{"formula": "RhPt5", "sg": "No. 65", "case": "(100) surface, d_slab = 5.8 Å", "xc": "GGA-PBEsol", "E_vac − E_F [eV]": 5.70}
{"formula": "Sc3ZnAl2", "sg": "No. 123", "case": "(110) surface, d_slab = 7.0 Å", "xc": "vdW-DF3-opt2", "remark": "doubtful: the cells may differ in a second way, such as a distortion that only some of them made, so their differences needn't come from the stated change", "E_vac − E_F [eV]": 4.11}
{"formula": "Pd4Au4Ag", "sg": "No. 139", "case": "(100) surface, d_slab = 8.4 Å", "xc": "GGA-PBEsol", "E_vac − E_F [eV]": 5.22}
{"formula": "TaV4Mo5", "sg": "No. 123", "case": "(110) surface, d_slab = 8.7 Å", "xc": "HSE", "E_vac − E_F [eV]": 4.67}
{"formula": "Co2NiTe6", "sg": "No. 162", "case": "isolated sheet, layer count 2", "xc": "LDA", "E_vac − E_F [eV]": 4.86}
{"formula": "Y3Pd2Al", "sg": "No. 123", "case": "(110) surface, d_slab = 9.8 Å", "xc": "GGA-PBEsol", "E_vac − E_F [eV]": 3.33}
{"formula": "LaPd2SbP", "sg": "No. 129", "case": "(100) surface, d_slab = 8.9 Å", "xc": "r²SCAN", "E_vac − E_F [eV]": 4.15}
{"formula": "HfZr4C5", "sg": "No. 139", "case": "(110) surface, d_slab = 4.7 Å", "xc": "HSE", "E_vac − E_F [eV]": 3.09}
{"formula": "In2AlSb3", "sg": "No. 8", "case": "(010) surface, d_slab = 11.5 Å", "xc": "HSE", "E_vac − E_F [eV]": 4.41}
{"formula": "HfIrSn", "case": "(110) thin film, ≈9 Å thick, Ir → Pt substitution at the outermost Ir sites", "xc": "HSE", "remark": "doubtful: this k-mesh is coarse for a metal", "E_vac − E_F [eV]": 4.43}
{"formula": "RuCoGaGe", "sg": "No. 216", "case": "(110) surface, d_slab = 8.3 Å", "xc": "r2SCAN+rVV10", "E_vac − E_F [eV]": 4.93}
{"formula": "LaNiAu2", "sg": "No. 63", "case": "(001) surface, d_slab = 15.0 Å", "xc": "vdW-DF-C09", "E_vac − E_F [eV]": 4.04}
{"formula": "TaNi2P2", "case": "(11-20) film, about 15 Å thick (on the ordered crystal's own axes), with Pt for the outermost Ni", "xc": "vdW-DF-C09", "E_vac − E_F [eV]": 4.96}
{"formula": "Ti4VIr3", "sg": "No. 139", "case": "(100) surface, d_slab = 6.5 Å", "xc": "HSE", "E_vac − E_F [eV]": 4.58}
{"formula": "LiFePb2O6", "case": "(010) thin film, ca. 8 Å thick, in the ordered crystal's own setting", "xc": "LDA", "remark": "not the ground state", "E_vac − E_F [eV]": 5.30}
{"formula": "BaY2Ag3", "sg": "P4/mmm", "case": "(110) surface, 10.5 Å film", "xc": "GGA-PBEsol", "E_vac − E_F [eV]": 2.92}
{"formula": "Pt8Pd", "sg": "No. 139", "case": "(110) surface, d_slab = 17.6 Å", "xc": "BEEF-vdW", "E_vac − E_F [eV]": 5.85}
{"formula": "Ca6Pt5Au", "sg": "No. 71", "case": "(001) surface, d_slab = 22.0 Å", "xc": "HISS", "E_vac − E_F [eV]": 2.93}
{"formula": "Ir3B2", "sg": "Fdd2", "case": "(010) surface, 6.0 Å film", "xc": "HSE", "E_vac − E_F [eV]": 5.20}
{"formula": "Ca2In2Bi3", "case": "(001) thin film, ~10 Å thick ({0001} of the parent hexagonal lattice), outermost In replaced by Tl", "xc": "r²SCAN", "E_vac − E_F [eV]": 3.89}
{"formula": "ZrIrCuAl", "sg": "No. 216", "case": "(110) surface, d_slab = 8.9 Å", "xc": "WC", "E_vac − E_F [eV]": 3.94}
{"formula": "YRh2Zn2", "sg": "P4/mbm", "case": "(100) surface, 14.4 Å film", "xc": "rev-vdW-DF2", "E_vac − E_F [eV]": 4.57}
{"formula": "Nb2RhCo2", "sg": "No. 127", "case": "(100) surface, d_slab = 13.5 Å", "xc": "rev-vdW-DF2", "E_vac − E_F [eV]": 4.33}
{"formula": "FeCoPtNi", "sg": "No. 119", "case": "(100) surface, d_slab = 3.7 Å", "xc": "r2SCAN+rVV10", "E_vac − E_F [eV]": 4.69}